Calculated properties

- the reaction 5 TiF4(g) + 16 Si2Cl6(g) → Ti5Si3(s) + 19 SiCl4(g) + 10 SiCl2F2(g): rev-vdW-DF2 (remark: this method missed its lab check, putting depositions too far uphill) electronic reaction energy -3.65 eV, reaction free energy with each gas at 1 bar (200 °C) -7.92 eV, reaction free energy with each gas at 1 bar (300 °C) -8.71 eV, reaction free energy with each gas at 1 bar (400 °C) -9.47 eV
- deposition of solid Co from one Co(CH2CHCH2)(CO)3(g) and 3 O2(g), releasing 3 CO2(g), 3 CO(g) and 5/2 H2(g): RPBE//rev-vdW-DF2 (remark: this method missed its lab check, putting depositions too far uphill) electronic reaction energy -9.57 eV, reaction free energy with each gas at 1 bar (200 °C) -12.76 eV, reaction free energy with each gas at 1 bar (300 °C) -13.32 eV, reaction free energy with each gas at 1 bar (400 °C) -13.88 eV
- reaction Ru(C2H5)Cp(CO)2(g) + 14 H2O(g) → Ru(s) + 7 CO2(g) + 2 CO(g) + 19 H2(g): rev-vdW-DF2 (remark: this method missed its lab check, putting depositions too far uphill) electronic reaction energy 8.19 eV, reaction free energy with each gas at 1 bar (200 °C) -2.12 eV, reaction free energy with each gas at 1 bar (300 °C) -3.55 eV, reaction free energy with each gas at 1 bar (400 °C) -5.02 eV
- reaction Co(acac)3(g) + 2 SiH2I2(g) → CoSi2(s) + 3 CH3CCH(g) + 6 CO(g) + 9/2 H2(g) + 4 HI(g), acac: acetylacetonate: optB88-vdW//rev-vdW-DF2 (remark: this method missed its lab check, putting depositions too far uphill) electronic reaction energy 16.05 eV, reaction free energy with each gas at 1 bar (200 °C) 3.98 eV, reaction free energy with each gas at 1 bar (300 °C) 1.85 eV, reaction free energy with each gas at 1 bar (400 °C) -0.28 eV
- reaction 2 Ni(EtCp)2(g) + 3 [Al(CH3)2Cl]2(g) + 5/2 H2(g) → Ni2Al3(s) + 3 Al(CH3)Cl2(g) + 4 cyclo[C(CHCH3)CHCHCHCH](g) + 9 CH4(g): r2SCAN+rVV10//rev-vdW-DF2 (remark: this method missed its lab check, putting depositions too far uphill) electronic reaction energy -0.70 eV, reaction free energy with each gas at 1 bar (200 °C) -6.13 eV, reaction free energy with each gas at 1 bar (300 °C) -7.25 eV, reaction free energy with each gas at 1 bar (400 °C) -8.33 eV
- MoF5(g) + 5/3 NH3(g) → MoN(s) + 1/3 N2(g) + 5 HF(g): RPBE//rev-vdW-DF2 (remark: this method missed its lab check, putting depositions too far uphill) electronic reaction energy 1.57 eV, reaction free energy with each gas at 1 bar (200 °C) -0.06 eV, reaction free energy with each gas at 1 bar (300 °C) -0.35 eV, reaction free energy with each gas at 1 bar (400 °C) -0.66 eV
- reaction W((CH3)3CN)2(N(CH3)2)2(g) + CH3CH2OH(g) → W(s) + 2 CH3NCH2(g) + CH3CHO(g) + 2 CH3CN(g) + 4 CH4(g): optB88-vdW//rev-vdW-DF2 (remark: this method missed its lab check, putting depositions too far uphill) electronic reaction energy 3.85 eV, reaction free energy with each gas at 1 bar (200 °C) -1.95 eV, reaction free energy with each gas at 1 bar (300 °C) -3.02 eV, reaction free energy with each gas at 1 bar (400 °C) -4.07 eV
- reaction Ti(C6H6)2(g) + (CH3)3CNH2(g) → TiN(s) + 2 C6H6(g) + CH3C(CH2)CH3(g) + 3/2 H2(g): optB88-vdW//rev-vdW-DF2 (remark: this method missed its lab check, putting depositions too far uphill) electronic reaction energy -2.38 eV, reaction free energy with each gas at 1 bar (200 °C) -4.32 eV, reaction free energy with each gas at 1 bar (300 °C) -4.64 eV, reaction free energy with each gas at 1 bar (400 °C) -4.97 eV
- the reaction 27/2 ScSi(s) + Sc(acac)3(g) → 2 Sc2O3(s) + 21/2 ScH2(s) + 27/2 SiC(s) + 3/2 C(s), acac: acetylacetonate: optB88-vdW//rev-vdW-DF2 (remark: this method missed its lab check, putting depositions too far uphill) electronic reaction energy -27.28 eV, reaction free energy with each gas at 1 bar (200 °C) -26.12 eV, reaction free energy with each gas at 1 bar (300 °C) -25.41 eV, reaction free energy with each gas at 1 bar (400 °C) -24.72 eV
- reaction Co(EtCp)2(g) + AlH(CH3)2(g) → CoAl(s) + 2 cyclo[C(CHCH3)CHCHCHCH](g) + 1/2 H2(g) + 2 CH4(g): rev-vdW-DF2 (remark: this method missed its lab check, putting depositions too far uphill) electronic reaction energy -0.98 eV, reaction free energy with each gas at 1 bar (200 °C) -2.50 eV, reaction free energy with each gas at 1 bar (300 °C) -2.80 eV, reaction free energy with each gas at 1 bar (400 °C) -3.09 eV
- reaction Rh(acac)3(g) + 15/16 Si2H6(g) → Rh(s) + 15/8 SiH3OC(CH3)(CHC(CH3)(O))(g) + 9/8 CHCOH(g) + 1.406 C2H4(g) + 9/16 CO2(g), acac: acetylacetonate: rev-vdW-DF2 (remark: this method missed its lab check, putting depositions too far uphill) electronic reaction energy 3.44 eV, reaction free energy with each gas at 1 bar (200 °C) 0.66 eV, reaction free energy with each gas at 1 bar (300 °C) 0.12 eV, reaction free energy with each gas at 1 bar (400 °C) -0.40 eV
- ZrSi2(s) formation via ZrF4(g) + 8 SiH3Cl(g) → ZrSi2(s) + 4 SiCl2(g) + 2 SiF2(g) + 12 H2(g): RPBE//rev-vdW-DF2 (remark: this method missed its lab check, putting depositions too far uphill) electronic reaction energy 7.93 eV, reaction free energy with each gas at 1 bar (200 °C) 2.14 eV, reaction free energy with each gas at 1 bar (300 °C) 1.07 eV, reaction free energy with each gas at 1 bar (400 °C) -0.01 eV